Calculated properties

We ran DFT-PBEsol on Na3NiO2 (space group P42/mnm) (spins ferromagnetic) and found that its V/N is 15.3 A^3/atom.